{"formula": "BaPt2Li4", "sg": "#139", "xc": "MACE-MPA-0 (machine-learned potential)", "remark": "without LO-TO splitting", "ω_max(Γ) [cm-1]": 395}
{"formula": "LiInS2", "sg": "#115", "xc": "DFT-LDA", "bulk modulus K [GPa]": 46}
{"formula": "Ba2CoAuN", "sg": "P4/mmm", "case": "at 3 GPa", "xc": "PET-OMat-S (machine-learned potential)", "remark": "without LO-TO splitting", "ω_max(Γ) [cm-1]": 768}
{"formula": "Hf4RhZn", "sg": "P4/mmm", "xc": "DFT (PBEsol)", "ΔH_f [eV/atom]": -0.4}
{"formula": "Ca3Ti2O7", "sg": "#139", "xc": "DFT (PBEsol)", "atomic volume [Å3/atom]": 12}
{"formula": "LaCuO", "sg": "#129", "xc": "r2SCAN meta-GGA", "atomic volume [Å3/atom]": 20}
{"formula": "Janus SnSSe", "sg": "#156", "xc": "DFT-LDA", "atomic volume [Å3/atom]": 23}
{"formula": "NaGdSe2", "sg": "#166", "case": "-2.4% biaxial strain in the (0001) plane", "xc": "HSE06 hybrid DFT", "net spin moment [μB/atom]": 1.8}
{"formula": "Nb3W", "sg": "#223", "xc": "HSE06 hybrid DFT", "DOS within ~0.4 eV of E_F [states/eV per atom]": 0.952, "highest Γ-point phonon frequency of the simulation cell [cm-1]": 243.6, "ΔE_mix vs. Pm-3n W and Pm-3n Nb [meV atom⁻¹]": -17.99}
{"formula": "Mg2HfO4", "sg": "#55", "xc": "vdW-DF-cx", "remark": "doubtful: it includes the strain energy of another functional's geometry", "ΔH_f [eV/atom]": -3.2}
{"formula": "SrCaNCl", "sg": "#160", "xc": "PET-MAD-S 1.6 (machine-learned potential)", "lowest optical-branch frequency at the BZ center (negative for an imaginary mode) [cm-1]": 122.1, "average lattice thermal conductivity at 300 K [W/(m·K)]": 4.342, "phonon thermal conductivity κ_ph in the plane normal to c at 300 K [W/(m·K)]": 5.236, "c-axis lattice thermal conductivity at 300 K [W/(m·K)]": 2.554, "direction-averaged lattice contribution to the thermal conductivity at 300 K with every element isotopically pure [W/(m·K)]": 4.422}
{"formula": "VMo", "sg": "#129", "xc": "MACE-MPA-0 (machine-learned potential)", "bulk modulus K [GPa]": 257}
{"formula": "Ti2NbPd", "sg": "#225", "xc": "HISS+SOC", "DOS within ~0.2 eV of E_F [states/eV per atom]": 0.881, "mean Fermi velocity ⟨v_F⟩ [10⁵ m/s]": 3.367}
{"formula": "Sr2Cd2SiGe", "sg": "#99", "xc": "HSE06 hybrid DFT", "DOS within ~0.2 eV of E_F [states/eV per atom]": 0.159}
{"formula": "Al3P2As", "sg": "#119", "xc": "GFN1-xTB (tight binding)", "atomic volume [Å3/atom]": 21}
{"formula": "Au2CdSnS3Se", "sg": "#8", "xc": "HISS", "calculated E_g^dir [eV]": 1.724, "directional harmonic mean hole mass ⟨1/m_h*⟩⁻¹ [mₑ]": 0.568}
{"formula": "cubic InP", "sg": "#216", "case": "-1% biaxial strain in the (110) plane", "xc": "DFT (PBEsol)", "lowest optical-branch frequency at the BZ center (negative for an imaginary mode) [cm-1]": 299.2}
{"formula": "PbCdS2", "sg": "R-3m", "xc": "r2SCAN+rVV10+SOC", "ΔH_f [eV/atom]": -0.7}
{"formula": "Cs2SrCd2S4", "sg": "#12", "xc": "DFT-LDA", "directional harmonic mean hole mass ⟨1/m_h*⟩⁻¹ [mₑ]": 0.853}
{"formula": "HfTi2AlB", "sg": "#123", "case": "on the lattice of HfTi2InB", "xc": "r2SCAN meta-GGA", "calculated band gap [eV]": 0.0}
{"formula": "ZnCd4SSeTe3", "sg": "#8", "case": "on the lattice of Mg4ZnSSeTe3", "xc": "DFT (PBEsol)", "calculated E_g^dir [eV]": 0.444}
{"formula": "Ta2CrRu", "sg": "#225", "xc": "r2SCAN meta-GGA", "atomic volume [Å3/atom]": 15}
{"formula": "Sr2Cr3As2O2", "sg": "#119", "xc": "r2SCAN meta-GGA", "lowest optical-branch frequency at the BZ center (negative for an imaginary mode) [cm-1]": 71.97}
{"formula": "MgCd4Se5", "sg": "#160", "case": "+2.4% biaxial strain in the (0001) plane", "xc": "DFT-LDA", "atomic volume [Å3/atom]": 28}
{"formula": "Ba3BSbO3", "sg": "P63/mmc", "xc": "DFT (PBEsol)", "C33 [GPa]": 64.89, "C44 [GPa]": 25.16, "Voigt-Reuss-Hill Poisson ratio ν_VRH": 0.258, "longitudinal acoustic velocity (polycrystalline average) [km/s]": 4.098, "polycrystalline transverse sound velocity [km/s]": 2.340, "Debye temperature from elastic constants [K]": 268.5}
{"formula": "MgHg5S2Te4", "sg": "#156", "case": "at 6 GPa", "xc": "SevenNet-l3i5+D3(BJ) (machine-learned potential)", "remark": "without LO-TO splitting", "ω_max(Γ) [cm-1]": 388}
{"formula": "In2TaNbO8", "sg": "P2", "case": "-1.5% biaxial strain in the (010) plane", "xc": "HSE06 hybrid DFT", "calculated E_g^dir [eV]": 5.227}
{"formula": "L12-ordered Pt3Ni", "case": "+4.5% shear strain between [110] and [001]", "xc": "r2SCAN+SOC", "DOS within ~0.2 eV of E_F [states/eV per atom]": 1.102, "highest spin magnetic moment among all atomic sites [μ_B]": 0.996, "maximum absolute site-resolved orbital moment m_orb [μ_B]": 0.054}
{"formula": "NaBaAs", "sg": "#129", "xc": "r2SCAN meta-GGA", "electron band mass [mₑ]": 0.35}
{"formula": "RbNaCaH4", "sg": "#107", "xc": "rev-vdW-DF2", "electron band mass [mₑ]": 0.96}
{"formula": "SrMg6Y", "sg": "P4/mmm", "xc": "DFT (PBEsol)", "phonon-limited basal-plane resistivity at 300 K [uOhm cm]": 24.29, "300 K lattice-scattering resistivity along c [uOhm cm]": 19.18, "electron-phonon interaction constant lambda": 0.380, "electron mean free path at 300 K [nm]": 6.081}
{"formula": "Al2BP2As", "sg": "#156", "case": "-1% biaxial strain in the (10-10) plane", "xc": "r2SCAN meta-GGA", "strain energy [meV atom⁻¹]": 2.606, "mean in-plane stress (negative in compression) [GPa]": -2.272}